Computed values

Formula & Symmetry & System & Functional & V/N [Å³ per atom] \\
\hline
Sc2TiN & Immm & - & PBEsol & 16.5 \\
Hf4S5Se3 & Pm & - & rVV10 & 24.0 \\
Hf2ZrSnSe8 & P3m1 & - & optB88-vdW & 26.1 \\
SnGe3SeTe3 & Pm & -1.5% biaxial strain in the (001) plane & r2SCAN+rVV10 & 27.6 \\